[r2SCAN] Mg2Cd3SeTe4 (space group R3m), +2.4% biaxial strain in the (10-10) plane (remark: without LO-TO splitting): highest zone-center phonon frequency = 291 cm-1
[PBEsol] SrCu2O3 (space group Cmmm), pressurized to 15 GPa: volume = 11.4 Å³/atom